First-principles data

With DFT-r2SCAN, we obtain for AgBaO5SmSr (#26) a calculated density of 6.79 g/cm3 and a signed distance to the hull of all other phases (positive above) of -12 meV/atom.
With DFT-r2SCAN, we obtain for the (010) face of Ga2InN3 (#36) a VBM depth below vacuum of 5.61 eV.
With DFT-r2SCAN, we obtain for Ge3Na3O14Si2Ta (#1) a depth of the hole polaron level of 2.55 eV and a STH binding energy of 1.05 eV.
Calculations on the (001) face of AgAu3InPd5 (#129) with DFT-r2SCAN yield a specific surface energy of 1.09 J/m².
With r²SCAN+U, we obtain for CrO6TaTi (#7) a formation enthalpy of -2.99 eV per atom.
With DFT-r2SCAN, we obtain for TaW8Re4Si26 (I4/m) an average volume per atom of 13.3 A^3/atom.
With r²SCAN+rVV10, we obtain for KNd2Co2Si2 (P4/nmm) (remark: 4f moments left out) a net magnetic moment μ of 0.00 μ_B/atom.
With DFT-r2SCAN, we obtain for Fe4SbSn (#189) a formation enthalpy of 0.13 eV per atom.
With DFT-r2SCAN, we obtain for Ge4Sb4Ti3W (#99) a B_0 of 118 GPa.
With the study of a defect (r²SCAN+rVV10, against HSE06's band edges), we obtain for a H interstitial defect (H_{i}) in CaCs2I6Sn (#14) a defect formation energy at mid-gap under the most favorable growth conditions of 1.72 eV and a formation energy of H_i⁺ at the VBM of 1.55 eV.
With DFT-r2SCAN, we obtain for MnN2Zn (#1) a B_0 of 165 GPa.
Calculations on a Na interstitial defect (Na_{i}) in Al2CaO4 (#11) with r²SCAN, against HSE06's band edges yield a depth of the donor charge transition level from the CBM of 0.67 eV and a deepest defect energy level (above the VBM or below the CBM, whichever is closer) of 0.67 eV.
Calculations on Sc4Ta2C5 (P-3m1) with DFT-r2SCAN (remark: the magnetic order is undecided) yield a net magnetic moment μ of 0.03 μ_B/atom.
Calculations on Ni3O8Rh3 (#212) with DFT-r2SCAN (remark: the magnetic order is undecided) yield a largest atomic magnetic moment of 1.62 μ_B, a magnetic polarization J of 0.24 T and a magnitude of the spin polarization at the Fermi level of 100 %.
With DFT-HSE06, we obtain for PSi5Zn (#164) a calculated direct band gap of 1.32 eV.
As measured, BN (phase not stated) has a band gap of 6.4 eV (300 K, indirect). Calculations on BN (#160) with HISS yield a calculated HISS band gap of 8.01 eV and a calculated E_g^dir − E_g (HISS) of 2.38 eV.